Simulation summary

Formula, Case, Theory, Remark, Effective Hubbard correlation energy U of the defect [eV]
"oxygen interstitial (O_i) in low-density amorphous InGaZnO₄, density 5.24 g/cc", "at a site where it rests at charge 0 as a peroxide ion, with O bonded to Ga at 1.93 Å, In at 2.14 Å, and O bonded to In at 2.24 Å, Zn at 2.31 Å, In at 2.31 Å", HSE06 (relaxed in HSE06), "a learned potential made the glass; not checked against measurements, and a related check on crystals missed; one site in one model", -0.53